DFT results

formula, symmetry, method, remark, formation energy [eV atom⁻¹]
trigonal WMoC, "P-3m1, trigonal", r²SCAN+SOC, -, 0.0
palmierite-type Ba3Nb2O8, R-3m, LDA, doubtful: it includes the strain energy of another functional's geometry, -3.3